First-principles data

[r2SCAN] CaF2 [Fm-3m], interstitial Ti: Bader charge on Ti for defect charge state q = +2 = 1.63 e, Bader charge on Ti for defect charge state q = +1 = 1.20 e, Bader charge on Ti for defect charge state q = 0 = 0.88 e
[r2SCAN+rVV10] clean (101) surface of anatase TiO2, top Ti atom (originally bonded to 5 O) carrying 4 HCOO (the surface has 4 H on its O atoms), lateral cell area of 1.55 nm²: atoms-in-molecules (AIM) Bader charge of Ti = 2.32 e, net Bader charge of all ligands = -2.72 e, displacement of the Ti atom away from the surface = 2.64 Å, shortest bond distance from the Ti atom to the surface = 1.66 Å, number of remaining Ti–surface bonds = 1